Computed values

Y2PCl3 (P4/mmm) by r²SCAN (remark: doubtful) → DOS within ~0.4 eV of E_F 0.182 states/eV per atom
Sn2PbSi (P21/m) by LDA → DOS within ~0.4 eV of E_F 0.137 states/eV per atom
orthorhombic BaTaNb2O6 (Amm2), neutral niobium monovacancy, periodic cell with 30 atoms by LDA → DOS within ~0.4 eV of E_F 0.216 states/eV per atom
BaAl4 (I4/mmm) by GGA-PBE → DOS within ~0.4 eV of E_F 0.280 states/eV per atom
cubic IrS2 (Pa-3), iron on the iridium site, on 1 of 8 sublattice sites by GGA-PBEsol (remark: doubtful) → DOS within ~0.4 eV of E_F 0.652 states/eV per atom
tetragonal ZrCuSiAs (P4/nmm), neutral arsenic monovacancy, periodic cell with 32 atoms by GGA-PBE → DOS within ~0.4 eV of E_F 0.236 states/eV per atom
rhombohedral ordered Ge0.125Si0.875 (R3), arsenic on the germanium site, on 1 of 4 sublattice sites by GFN1-xTB (tight binding) → DOS within ~0.4 eV of E_F 0.224 states/eV per atom
rhombohedral IrCo2Ni2Al5 (R3m), tin on the aluminum site (next to 4 Co and 4 Ni), 5% Sn doping by GGA-PBE → DOS within ~0.4 eV of E_F 0.547 states/eV per atom, spin polarization near E_F -9.67 %, cell spin magnetic moment 3.198 Bohr magnetons, largest on-site spin moment 0.482 Bohr magnetons
Pt (Fm-3m) by rev-vdW-DF2 → DOS within ~0.4 eV of E_F 1.430 states/eV per atom
rhombohedral AgCuAl2 (R3m), gold on the copper site, 25% Au doping by r²SCAN → DOS within ~0.4 eV of E_F 0.287 states/eV per atom
hexagonal MoAs (P6_3/mmc) by GGA-PBEsol → DOS within ~0.4 eV of E_F 0.482 states/eV per atom
trigonal Ge5Si2C (P3m1), neutral carbon-on-silicon antisite (next to 4 Ge), -0.5% biaxial strain in the (0001) plane of the ordered structure, 32-atom supercell by GFN1-xTB (tight binding) → DOS within ~0.4 eV of E_F 0.165 states/eV per atom
hexagonal HfSTe (P-6m2) by optB88-vdW → DOS within ~0.4 eV of E_F 0.509 states/eV per atom
trigonal TiCoNiSi6 (P3m1), ruthenium on the cobalt site, on 1 of 4 sublattice sites by RPBE → DOS within ~0.4 eV of E_F 0.330 states/eV per atom
Fe6Co5Ni (Cmmm) by GGA-PBEsol → DOS within ~0.4 eV of E_F 0.947 states/eV per atom, spin polarization near E_F -66.05 %, largest on-site spin moment 2.705 Bohr magnetons
Pd, substitutional indium impurity, on 1 of 27 sublattice sites by r²SCAN → DOS within ~0.4 eV of E_F 1.506 states/eV per atom